First-principles data

NiWNb2Mo4 [P4/mmm], +1.5% biaxial strain in the (001) plane, other dimensions held by PBE -> electronic DOS g(E_F) 1.302 states/eV per atom, average in-plane normal stress (+ tensile, − compressive) 7.182 GPa
orthorhombic Tl2TaNbS5O [Pmmm] by PBE (remark: doubtful) -> electronic DOS g(E_F) 0.216 states/eV per atom
WC-type VN [P-6m2] by PBEsol -> electronic DOS g(E_F) 0.139 states/eV per atom
tetragonal Pb2HfNbO6 [P4/mmm], at 9 GPa by PBEsol -> electronic DOS g(E_F) 0.369 states/eV per atom
trigonal HfSiCSn [P3m1] by LDA -> electronic DOS g(E_F) 0.579 states/eV per atom
orthorhombic Ni2GeSi [Pmc21], -3.6% uniaxial strain along [100], other dimensions held by RPBE -> electronic DOS g(E_F) 0.302 states/eV per atom
Mg2Pb2As3P [R3m] by r2SCAN -> electronic DOS g(E_F) 0.053 states/eV per atom
orthorhombic Au7Ag [Pmmm] by PBEsol -> electronic DOS g(E_F) 0.288 states/eV per atom